Calculated properties

With HSE06 on r2SCAN geometries, we obtain for an O atom (bonded to 3 In and 1 Ga; 3.04 Å from the defect) at an O vacancy holding one H (charge -1; as H on metal; the missing O was bonded to 1 In, 1 Ga and 1 Zn; nearest metals In at 1.7 Å, Zn at 1.8 Å, Ga at 2.3 Å, In at 3.7 Å and In at 4.2 Å) in low-density non-crystalline InGaZnO4 (mass density 4.75 g/cm³) (remark: such values missed their lab check; a learned potential made the glass; metals trap two of the electrons, and in HSE06 such forms are almost never as stable as charge +1) a ¹⁷O quadrupolar coupling constant C_Q of -2.81 MHz.